First-principles data

Formula, Space group, Case, Theory, Remark, Result
TaFeIrPt, Pmmm, -, r2SCAN+SOC, -, MCA constant 2.94 MJ/m³; MAE 1.1 meV per magnetic atom; anisotropy field 19 T; magnetic hardness parameter κ 4.85; upper bound on (BH)_max 31 kJ/m³
Cu2Au2Zn, C2/m, 197Au Mössbauer spectrum, r2SCAN, -, Au quadrupole splitting -0.77 mm/s; EFG V_zz (Au) -6.63 ×10²¹ V/m²; η of the EFG at Au 0.78
Ba12Au6N, R-3, 197Au Mössbauer spectrum, r2SCAN, -, Au quadrupole splitting 1.63 mm/s; EFG V_zz (Au) 14.8 ×10²¹ V/m²; η of the EFG at Au 0.50
La2Pt3AuSi4, P-4m2, -, r2SCAN, -, abs(C_Q) for Au 123 MHz; highest nuclear quadrupole resonance frequency of gold 61.6 MHz
AgCrZrS4, Imma, -, r2SCAN, -, vibrational free energy at 298 K -8 meV per atom; vibrational free energy at 600 K -131 meV per atom; vibrational free energy at 1000 K -353 meV per atom
Bi2CuRuO6, P2_1/c, -, r2SCAN shifted to the HSE06 gap, -, refractive index n (λ = 589 nm) 2.30
cubic barium difluoride, Fm-3m, "native Ba interstitial (Ba(i)), in the growth regime where the defect forms most readily", r2SCAN with HSE06 band edges, further charges may be stable, "defect formation energy ΔH_D,q (q = +1, E_F = E_V) -4.11 eV; defect formation energy ΔH_D,q (q = 0, E_F = E_V) 3.50 eV"
barium gallate (BaGa2O4), Cc, -, r2SCAN, -, one-dimensional rms displacement of Ba atoms at 0 K 0.040 angstrom; one-dimensional rms displacement of Ga atoms at 0 K 0.039 angstrom; one-dimensional rms displacement of O atoms at 0 K 0.059 angstrom
alpha-trimagnesium diarsenide, -, at 300 kelvin, r2SCAN, -, phonon frequency at 50% of cumulative κ_lat (grain size 100 nm) 55 cm-1; phonon frequency at 90% of cumulative κ_lat (grain size 100 nm) 123 cm-1
Cu3NbSe2S2, Cmm2, "Mg on Cu's site, site 4c at 0.25 0.25 0.48, in the growth that favours it most", r2SCAN with HSE06 band edges, further charges may be stable, "defect formation energy ΔH_D,q (q = -1, E_F = E_V) 4.36 eV"
CsCrH3, P6_3/mmc, -, r2SCAN+SOC, -, MCA constant 0.47 MJ/m³; MAE 0.27 meV per magnetic atom
Sr8AuIn2, C2/m, -, r2SCAN, -, Sr 4d projected DOS at the Fermi level (states/eV per Sr atom) 0.51; Au 5d projected DOS at the Fermi level (states/eV per Au atom) 0.023; In 5s projected DOS at the Fermi level (states/eV per In atom) 0.013; In 5p projected DOS at the Fermi level (states/eV per In atom) 0.71
ditantalum pentoxide (Ta2O5), Cm, -, r2SCAN, -, conduction-band polaron mass 10 m_e; effective mass of the hole polaron 9.3 m_e
bcc elemental potassium, -, -, MS2, -, C33 4.1 GPa
Pr2MoB2O9, P-1, "Nb replacing Mo (NbMo), in the growth regime where the defect forms most readily", r2SCAN with HSE06 band edges, -, "defect formation energy ΔH_D,q (q = +2, E_F = E_V) -0.14 eV; defect formation energy ΔH_D,q (q = 0, E_F = E_V) 2.46 eV; defect formation energy ΔH_D,q (q = -1, E_F = E_V) 3.51 eV"
Li3DyBi2S6, C2/m, -, HSE06, 4f levels left out, bandgap calculated with spin–orbit coupling (SOC) 1.97 eV; computed E_g^dir (with SOC) 2.32 eV